r²SCAN+D3(BJ)-ATM+SOC gives Sc substituting for Zr (site 1 of 2) in HfZrSe2Te2 [P3m1] (1 in 6) a density of electronic states g(E) within roughly 0.4 eV on either side of the Fermi level of 0.184 states/eV per atom.
PBEsol+D3(BJ) gives Si substituting for Sb in Au2Sb [P63/mmc] (1 in 8) a density of electronic states g(E) within roughly 0.4 eV on either side of the Fermi level of 0.375 states/eV per atom.
HISS predicts that N6 Nb1 Ti1 Zr4 [No. 156] has a density of electronic states g(E) within roughly 0.4 eV on either side of the Fermi level of 0.307 states/eV per atom.
r²SCAN+rVV10 predicts that Au1 Ni1 Pt3 Sc1 [No. 160] has a density of electronic states g(E) within roughly 0.4 eV on either side of the Fermi level of 0.633 states/eV per atom.